Eu₂GeB₂O₈ [Pbcn, No. 60] by r2SCAN -> heat of formation -2.74 eV per atom
CeMnPuO6 [P42nm] by r²SCAN+U -> heat of formation -2.85 eV per atom
MgPd2Ga2 [C2/c] by r2SCAN -> heat of formation -0.59 eV per atom
PuCeK₂O₄ [P2/m, No. 10] by r²SCAN+U -> heat of formation -2.89 eV per atom
C₈H₅CoKO₅ [C2/c, No. 15] by r²SCAN+rVV10 -> heat of formation -0.67 eV per atom
Sb4Te3 [R-3m] by r²SCAN+rVV10 -> heat of formation -0.09 eV per atom
Al₄Au₈Sr [I4/mmm, No. 139] by r2SCAN -> heat of formation -0.46 eV per atom
SnAg₄La₅ [P4/mmm, No. 123] by r2SCAN -> heat of formation -0.37 eV per atom
BaCsP₃ [C2/m, No. 12] by r²SCAN+rVV10 -> heat of formation -0.84 eV per atom
TaTi₃C₂ [R3̄m, No. 166] by r2SCAN -> heat of formation -0.69 eV per atom
PtRhRu [Pmmn, No. 59] by r2SCAN -> heat of formation -0.01 eV per atom
Y3NiPt2Zn3 [P-62m] by r2SCAN -> heat of formation -0.84 eV per atom
NiPbKF₆ [P312, No. 149] by r²SCAN+U -> heat of formation -2.40 eV per atom
AgMg₃ [P6₃/mmc, No. 194] by r2SCAN -> heat of formation -0.11 eV per atom
ordered ThSb₀.₈As₀.₂ [R3̄m, No. 166] by r²SCAN+rVV10 -> heat of formation -1.18 eV per atom
ScCoRuGe [F-43m] by r2SCAN -> heat of formation -0.47 eV per atom